DFT results

P substituting for Cu at the (211) twin boundary in θ-CuAl2, one solute per 0.74 nm² of boundary area; DFT (r2SCAN) (remark: not checked against measurements); energy of the solute at its most stable segregation site minus that on a substitutional site in bulk CuAl2: -0.21 eV